DFT results

NiAl [Pm-3m], Nb migration by the vacancy mechanism, on Al's site, paired with a vacancy of Al, rich limits set by the pure elements or spontaneous vacancies, ignoring other compounds by r²SCAN (remark: this method missed its lab check; an upper bound; diffusion in real samples may be far faster) => activation energy of diffusion with equilibrium vacancies (Ni-rich) 2.75 eV, activation energy of diffusion with equilibrium vacancies (Al-rich) 3.80 eV
CoSi$_{2}$ [Fm$\bar{3}$m], Ir diffusion via vacancies, Co-site species + V_Co pair, chemical-potential range cut off by elemental precipitation or spontaneous vacancies, stability against other compounds not imposed by optB86b-vdW on r²SCAN geometries (remark: the same calculation in r2SCAN missed its lab check; an upper bound; diffusion in real samples may be far faster) => activation energy of diffusion with equilibrium vacancies (Co-rich) 4.38 eV, activation energy of diffusion with equilibrium vacancies (Si-rich) 3.04 eV
VN [P$\bar{6}$m2], Pt diffusion via vacancies, N-site species + V_N pair, chemical-potential range cut off by elemental precipitation or spontaneous vacancies, stability against other compounds not imposed by RPBE on r²SCAN geometries (remark: the same calculation in r2SCAN missed its lab check; may not be converged with the cell's size; an upper bound; diffusion in real samples may be far faster) => activation energy of diffusion with equilibrium vacancies (V-rich) 3.28 eV, activation energy of diffusion with equilibrium vacancies (N-rich) 5.22 eV
Ti [P63/mmc], Sc migration by the vacancy mechanism, on Ti's site, paired with a vacancy of Ti by optB86b-vdW on r²SCAN geometries (remark: the same calculation in r2SCAN missed its lab check on differences between solutes; a structure wasn't relaxed in its final electronic state) => activation energy of diffusion with equilibrium vacancies 2.60 eV, activation energy of diffusion at a fixed vacancy concentration 0.42 eV
TaN [P$\bar{6}$m2], Bi diffusion via vacancies, N-site species + V_N pair, chemical-potential range cut off by elemental precipitation or spontaneous vacancies, stability against other compounds not imposed by optB86b-vdW on r²SCAN geometries (remark: the same calculation in r2SCAN missed its lab check; a structure wasn't relaxed in its final electronic state; diffusion in real samples may be far faster) => activation energy of diffusion with equilibrium vacancies (Ta-rich) 6.12 eV, activation energy of diffusion with equilibrium vacancies (N-rich) 8.79 eV
Ru$_{2}$Al$_{3}$ [I4/mmm], Zn diffusion via vacancies, Al-site species + V_Al pair, chemical-potential range cut off by elemental precipitation or spontaneous vacancies, stability against other compounds not imposed by RPBE on r²SCAN geometries (remark: the same calculation in r2SCAN missed its lab check; an upper bound; diffusion in real samples may be far faster) => activation energy of diffusion with equilibrium vacancies (Ru-rich) 2.56 eV, activation energy of diffusion with equilibrium vacancies (Al-rich) 3.68 eV
RhAl [Pm-3m], Re migration by the vacancy mechanism, on Rh's site, paired with a vacancy of Rh, rich limits set by the pure elements or spontaneous vacancies, ignoring other compounds by PBEsol on r²SCAN geometries (remark: the same calculation in r2SCAN missed its lab check; diffusion in real samples may be far faster) => activation energy of diffusion with equilibrium vacancies (Rh-rich) 6.44 eV, activation energy of diffusion with equilibrium vacancies (Al-rich) 4.50 eV
Ni$_{2}$Si [Pnma], Co diffusion via vacancies, substitutional on the Ni site, paired with a Ni vacancy, b < a < c setting, chemical potentials limited by the elemental phases or spontaneous vacancy formation, competing compounds neglected by optB86b-vdW on r²SCAN geometries (remark: the same calculation in r2SCAN missed its lab check; diffusion in real samples may be far faster) => activation energy of diffusion with equilibrium vacancies (Ni-rich) 2.44 eV, activation energy of diffusion with equilibrium vacancies (Si-rich) 1.64 eV
Ru [P6$_{3}$/mmc], Rh diffusion via vacancies, replacing ruthenium, with a ruthenium-site vacancy as its partner by r²SCAN (remark: this method missed its lab check on differences between solutes) => activation energy of diffusion with equilibrium vacancies 5.04 eV, activation energy of diffusion at a fixed vacancy concentration 2.22 eV
IrSi [Pnma], Fe diffusion via vacancies, substitutional on the Ir site, paired with an Ir vacancy, b < a < c setting, chemical potentials limited by the elemental phases or spontaneous vacancy formation, competing compounds neglected by PBEsol on r²SCAN geometries (remark: the same calculation in r2SCAN missed its lab check; an upper bound; diffusion in real samples may be far faster) => activation energy of diffusion with equilibrium vacancies (Ir-rich) 4.65 eV, activation energy of diffusion with equilibrium vacancies (Si-rich) 3.19 eV
NiSi2 [Fm-3m], Os migration by the vacancy mechanism, on Ni's site, paired with a vacancy of Ni, rich limits set by the pure elements or spontaneous vacancies, ignoring other compounds by optB86b-vdW on r²SCAN geometries (remark: the same calculation in r2SCAN missed its lab check; diffusion in real samples may be far faster) => activation energy of diffusion with equilibrium vacancies (Ni-rich) 6.27 eV, activation energy of diffusion with equilibrium vacancies (Si-rich) 5.29 eV
Au [Fm-3m], Ti migration by the vacancy mechanism, on Au's site, paired with a vacancy of Au by r²SCAN (remark: this method missed its lab check on differences between solutes; sensitive to the numerical settings) => activation energy of diffusion with equilibrium vacancies 1.41 eV, activation energy of diffusion at a fixed vacancy concentration 0.98 eV